rev-vdW-DF2 predicts that an ordered monolayer of the thiol C4H10S (R-SH → RS* + H*, R = butyl, H* on a surface anion) on pristine m-HfO2(001) (coverage 3.79 molecules nm⁻², 1 per surface cell) (remark: this kind of calculation missed its lab check; such changes were mostly too negative) has a change in work function on coating (the step in the vacuum level, with no band bending) of -1.27 eV.